Simulation summary

formula, symmetry, system, theory, result
Al5PdZr, "P4/mmm, No. 123", "Ni_Al (11-fold site), 1-in-20 replacement", HSE, substitution energy -0.64 eV
CHf2Zn, "R-3m, No. 166", "V_Zn^×, supercell size: 28 atoms", LDA, density of states N(E) averaged over approximately EF ± 0.4 eV 0.436 states/eV per atom